Calculated properties

rev-vdW-DF2//r2SCAN+rVV10 gives the reaction Y* + F* + Hhfac(g) → Y(hfac)* + HF(g) at the added Y atom (originally bonded to 6 F) on YF3(010) with one added YF3 unit (1.66 nm² cell) (remark: not checked against measurements) a reaction energy for uptake of the ligand of -0.40 eV.
RPBE//r2SCAN+rVV10 predicts that the reaction Co(acac)* + F* + Hacac(g) → Co(acac)2* + HF(g) at a top Co atom (originally bonded to 5 F) on (110) facet of CoF2 (surface unit cell of 1.25 nm²) (remark: not checked against measurements; crowded by its periodic images; its electronic state is in doubt) has a reaction energy for uptake of the ligand of 1.97 eV.